Calculated properties

crystal	case	theory	remark	result
Ge(100)(2×1)-I, one I atop each dimer atom	etch step (*Ge)2(*GeI)GeI + HF(g) → (*Ge)2GeIF + *GeHI (HF breaking the Ge-Ge dimer bond), 1.28 nm² cell	r2SCAN+rVV10	this method missed its lab check on barriers; a lower path may exist	E_a from the adsorbed state 2.19 eV; transition state energy with respect to the separated reactants 1.95 eV; reverse barrier 1.20 eV
I-doped ZnO (P63mc, 1.39% of O sites substituted, 5.9×10²⁰ cm⁻³)	periodic array of neutral dopants, at the undoped r2SCAN lattice, no spin-orbit coupling	TASK on r2SCAN geometries	not checked against measurements	v_doped/v_undoped (band velocity at the Fermi surface, supercell folding corrected) 1; Fermi-surface spectral weight of the unfolded band 97 %; fraction of the band's weight on iodine at the Fermi surface 0.8 %; pre-doping band weight on the replaced atom at E_F 0.7 %
Si	Pt–Te defect pair (PtSi–TeSi), net spin 1 μB at charge +1 and 0 μB at charge 0	r²SCAN	the spin is unsure	generalized coordinate change ΔQ, charge states +1/0 2.84 amu^½ Å; maximum ionic displacement between the +1 and 0 charge states 0.14 angstrom
free-standing (-111) slab of monoclinic (P21/c) ZrO2 with 6 cation layers	bare, doped with 1 Nb for Zr and 1 N for O per 44 Å² cell, dopants in the outermost cation layer	r2SCAN on r2SCAN+rVV10 geometries	the same calculation in r2SCAN+rVV10 missed its lab check	segregation energy from the film center, negative if favorable -0.462 eV per Nb